First-principles data

formula  space group  functional  elastic-constant Debye temperature T$_{D}$ [K]
Al3P2N  Cmc21  PET-OMAD-S (machine-learned potential)  585.2